Computed values

the aqueous cleavage of the Si-Ge bond of SiH2(OH)-Ge(SiH3)3 (a cluster model of SiGe) by HF2⁻, 3 further explicit waters, etchant at 1 mol/L, associative path; ωB97M-V/SMD//B3LYP-D4 (remark: this method missed its lab check; the vibrations don't confirm a saddle); electronic energy of TS2 (Si-Ge bond cleavage) relative to the separated reactants: -47.2 kJ mol⁻¹
the gas-phase reaction GeCl3(OEt) → GeHCl3 + MeCHO; PBE0-D3(BJ) (remark: not checked against measurements); 298 K reaction enthalpy: 102.3 kJ mol⁻¹; molar reaction entropy Δ_rS_m at 298 K and 1 bar: 168 J/(mol K)
interstitial C near the interfaces of SiO2 on 4H-SiC(0001) and (000-1), 0.7 Å into the 4H-SiC from interface 2, the C face, (000-1), of 4H-SiC against SiO2, bonded to 1 C + 3 Si at charge +2, bonded to 1 C + 1 H + 2 Si at charge -2, Fermi level at the VBM of 4H-SiC, against graphite; hybrid DFT (HSE06) (remark: one site in one model; not checked against measurements); formation energy for a defect charge of +2: 2.33 eV; formation energy for a defect charge of +1: 2.86 eV; formation energy for a defect charge of 0: 4.05 eV
gas-phase electron–BBrI2 collision process yielding the BBrI⁺ fragment ion, a neutral I atom and 2 free electrons; ωB97M-V//ωB97X-D3(BJ) (remark: not checked against measurements); thermochemical threshold E_th(0 K): 10.22 eV